First-principles data

- a Si vacancy near the interface of SiO2 on 4H-SiC(11-20), 0.7 Å into the 4H-SiC from interface 1, at a site bonded to 3 C + 1 O: HISS (remark: one site in one model; the defect moves or rebonds away from this site; includes a wider rearrangement of the stack; its rebonding leaves an atom further out short of a bond; the same calculation in HSE06 missed its lab check) effective correlation energy U for defect charge q = 0 -0.50 eV, effective correlation energy U for defect charge q = -1 0.51 eV, effective correlation energy U for defect charge q = -2 -0.07 eV